Computed values

With r2SCAN meta-GGA, we obtain for 3R-silver gallate an elastic stiffness coefficient c44 of 13.32 GPa, a highest Gamma-point phonon wavenumber of the calculated cell of 667.9 cm⁻¹ and a ν_VRH of 0.362.

Calculations on CdZnSeTe in R3m (+1.6% biaxial strain in the (10-10) plane) with r2SCAN meta-GGA yield a mean atomic volume of 29.2 A^3/atom.

With HSE06 hybrid DFT, we obtain for LiHIBr in Cm a calculated bandgap of 4.49 eV.

Calculations on Hg5S3Te2 in I-4m2 with HISS yield a calculated smallest valence-to-conduction band gap at the same k-point of 0.169 eV.

Calculations on BaIr in P6_3/mmc with r2SCAN meta-GGA yield a ρ × λ parallel to the c axis of 7.490 10⁻¹⁶ Ω m².

Calculations on Zn2HgSe2Te in Cm (+1.5% shear strain between [100] and [010]) with HSE06 hybrid DFT yield a calculated bandgap of 0.29 eV.

Calculations on LaBiAl2O6 in Imm2 (+3% strain along [100], no Poisson relaxation) with AM05 yield a calculated smallest valence-to-conduction band gap at the same k-point of 3.625 eV.

Calculations on CdSc2O4 in P-42m with B3LYP yield a calculated smallest valence-to-conduction band gap at the same k-point of 4.622 eV, a Voigt–Reuss–Hill shear modulus of 27.07 GPa, a Hill-averaged Young's modulus of 73.02 GPa, an elastic stiffness coefficient c11 of 105.5 GPa, an elastic stiffness coefficient c12 of 83.10 GPa and an elastic stiffness coefficient c13 of 64.29 GPa.

With AM05, we obtain for NaLaTe2 in P-3m1 a calculated smallest valence-to-conduction band gap at the same k-point of 1.782 eV.

Calculations on ScLu2AlO6 in C2/m (lattice fixed to that of ScIn2AlO6) with HSE06 hybrid DFT yield an average nearest-neighbor distance of 1.964 Å and an average Lu-site bond length (5 nearest neighbors) of 2.237 Å.

Calculations on MgZn3S2Se2 in R3m (-0.5% uniaxial strain parallel to [0001]) with r2SCAN meta-GGA yield a lattice parameter a of 3.951 Å, a unit cell dimension c of 38.79 Å, a crystallographic density Dx of 4.203 g/cm3, an average nearest-neighbor distance of 2.398 Å, a shortest S–neighbor distance in the first coordination shell of 2.329 Å and a longest S bond length in the first coordination shell of 2.446 Å.

With r2SCAN meta-GGA, we obtain for Y4Si3Ge5 in C2 a D(E) averaged from about 0.4 eV below to about 0.4 eV above EF of 0.340 states/eV per atom, a highest Gamma-point phonon wavenumber of the calculated cell of 334.0 cm⁻¹ and an energy relative to the composition-weighted average of YSi2 and YGe2 in their I41/amd forms of 22.22 meV/atom.

Calculations on Mg4SnSiO8 in F-43m with rigid-ion Morse (force field) yield a θD from the mean sound velocity of 566.5 K.

With HSE06 hybrid DFT, we obtain for Na2ScBiS4 in P2/m a formation energy of -1.36 eV atom⁻¹.

Calculations on SrAlGaGe2 in I-4m2 with PET-MAD-S 1.6 (machine-learned potential) (remark: doubtful: it relaxed to a cell whose proportions differ from the given one's by over 8%) yield a mean atomic volume of 22.3 A^3/atom.

Calculations on CoSnSi in F-43m with r2SCAN meta-GGA yield a mean atomic volume of 15.9 A^3/atom.

With PET-OMat-S (machine-learned potential), we obtain for MoAu3 in P6_3/mmc (remark: without LO-TO splitting) an ω_max(Γ) of 175 cm⁻¹.

With MS-B86bl, we obtain for Ag2InGaO4 in P-3m1 a mean atomic volume of 13.7 A^3/atom.

With vdW-DF2, we obtain for Zr4N4At3Br in Fmm2 a formation energy of -1.59 eV atom⁻¹.

Calculations on Na2PtSe2 in Cmc21 (+1.2% uniaxial strain along [010]) with DFT (PBEsol) (remark: without LO-TO splitting) yield an ω_max(Γ) of 226 cm⁻¹.

Calculations on Cs2CdO2 in I4/mmm with MACE-MPA-0 (machine-learned potential) yield a frequency of the lowest Γ-point optical mode (negative values denote imaginary frequencies) of 52.23 cm⁻¹.

With PET-OMAD-S (machine-learned potential), we obtain for LaTeF in P4/nmm (remark: without LO-TO splitting) an ω_max(Γ) of 228 cm⁻¹.

Calculations on Co2ZrSi2 in Fmmm with SCAN yield a calculated bandgap of 0.00 eV.

With PBEsol+DMFT, we obtain for In2Ni2BiSb in P-4m2 a largest long-lived d-shell local moment in the paramagnetic state of 0.047 Bohr magnetons, a largest instantaneous d-shell moment m_inst of 0.944 Bohr magnetons and a quasiparticle mass renormalization of 1.170.

With r2SCAN meta-GGA, we obtain for InGaAl2N4 in I-4 ((001) plane strained biaxially by +3%, remaining dimensions unchanged) a frequency of the lowest Γ-point optical mode (negative values denote imaginary frequencies) of 181.3 cm⁻¹.

In experiments on YAgTe2 (P3m1), the density is 6.6 g/cm³ (trigonal, CuScS2 type, X-ray) and a = 4.323, c = 7.03 Å (trigonal, CuScS2 type). Calculations on YAgTe2 in P3m1 with DFT (PBEsol) yield a crystallographic density Dx of 6.181 g/cm3, an average nearest-neighbor distance of 2.809 Å, a lattice parameter a of 4.437 Å, a unit cell dimension c of 7.122 Å and a mean first-shell distance at the Te site of 2.942 Å.

Calculations on RbGeH3 in P21/m with N12 yield an average electronic part of the relative permittivity of 3.388 and a direction-averaged n(0) of 1.841.

With DFT (PBEsol), we obtain for CaAl2C2 in P-3m1 an electron band mass of 0.38 m₀.

With HSE06 hybrid DFT, we obtain for Ag2HgSnS4 in I-42m a reciprocal of the direction-averaged inverse hole effective mass of 0.344 m₀.

With rVV10, we obtain for NbSnS2Se2 in P-3m1 ((0001)-plane biaxial strain: +2.4%) a frequency of the lowest Γ-point optical mode (negative values denote imaginary frequencies) of 31.36 cm⁻¹.

With DFT-LDA, we obtain for Sr2Ge4Te5S in C2/m a calculated smallest valence-to-conduction band gap at the same k-point of 0.865 eV.

Calculations on InGaAsSb in P21/m with TM (remark: doubtful: it includes the strain energy of another functional's geometry) yield a formation energy of 0.00 eV atom⁻¹.